AM05 gives Mg2ScPd3 in P4/mmm (+3% uniaxial strain along [110]) a computed energy band gap of 0.00 eV.